DFT results

K3DySi2O7 (P6_3/mcm, hexagonal) was studied in r2SCAN, where its vibrational free energy (50 K) equals 70 meV/atom, its vibrational free energy (100 K) equals 68 meV/atom, its vibrational free energy (200 K) equals 56 meV/atom, its vibrational free energy (298 K) equals 36 meV/atom, its vibrational free energy (600 K) equals -60 meV/atom and its vibrational free energy (1000 K) equals -240 meV/atom.

Cs2Mn(SO4)F3 (P21/c) was studied in r2SCAN+U and HSE06, where its strongest infrared line equals 1126 cm-1, its strongest infrared line's intensity equals 826 km/mol, its total infrared intensity equals 4601 km/mol and its highest polar longitudinal frequency equals 1234 cm-1.

Bi2IrO6 (Pc, monoclinic) was studied in HSE06, where its electronic permittivity equals 12.7, its refractive index equals 3.56, its birefringence equals 0.412, its reflectance below the gap equals 0.315 and its electronic polarisability equals 22.2 Å³ per formula unit.

Zn4MnSe5 (Cm) was studied in r2SCAN, where its mean phonon frequency (Zn) equals 145 cm-1, its mean phonon frequency (Mn) equals 166 cm-1 and its mean phonon frequency (Se) equals 157 cm-1.